* (110)-oriented Cs2BiF6 surface in Fm-3m, t_film = 9.9 Å: GGA-PBEsol surface energy 0.07 J/m2